DFT results

rhombohedral InGaZnO4 in R3m by PET-OMat-S (machine-learned potential) => mean atomic volume 12.2 Å3/atom
tetragonal EuOs4B4 in P4_2/n by PBE+U => mean atomic volume 13.0 Å3/atom
rhombohedral Pb2ZrRuO6 in R3m by DFT-PBEsol => mean atomic volume 13.2 Å3/atom
trigonal TiSiC2 in P3m1, (0001) in-plane biaxial strain of -0.75% by MACE-MPA-0+D3(BJ) (machine-learned potential) => mean atomic volume 11.3 Å3/atom